First-principles data

We ran v2-sregTM on neutral Sb on the Mg site (SbMg) in MgCu₂SbS₄ (I-42m) (32 atoms/cell) and found that its N(E) within ~0.4 eV of E_F is 0.325 states/eV per atom.
We ran r2SCAN+rVV10 on a neutral Ni vacancy (next to 10 Ni and 2 Ti) in TiNi7 (Fm-3m) (32-atom cell) and found that its N(E) within ~0.4 eV of E_F is 0.954 states/eV per atom, its spin polarization near E_F is -60.76 %, its M_tot per cell is 11.92 μ_B and its maximum site-projected spin moment is 0.981 μ_B.
We ran GGA-PBEsol on Au6Cu5 (Immm) and found that its N(E) within ~0.4 eV of E_F is 0.282 states/eV per atom.
When Zr5Si3 (P-31m) is calculated with HSEsol, the N(E) within ~0.4 eV of E_F is 0.355 states/eV per atom.
When a neutral Hf vacancy in HfZrCr4 (F-43m) (24-atom cell) is calculated with DFT-LDA, the N(E) within ~0.4 eV of E_F is 1.148 states/eV per atom.
When Sb replacing S (SbS) (site 1 of 2) in 4Hb-tantalum(IV) sulfide (1/24 substitution) is calculated with r2SCAN+D3(BJ), the N(E) within ~0.4 eV of E_F is 0.499 states/eV per atom.
When Li replacing Ag (LiAg) (next to 8 Ag and 4 Zn) in Ag-Zn compound Ag₄Zn (C2/m) (1/28 substitution) is calculated with GGA-PBEsol, the N(E) within ~0.4 eV of E_F is 0.265 states/eV per atom.
We ran SCAN on Pb replacing Sn (PbSn) in Ti-Pt-Sn compound Ti₆PtSn₂ (P-62m) (1/6 substitution) and found that its N(E) within ~0.4 eV of E_F is 1.008 states/eV per atom.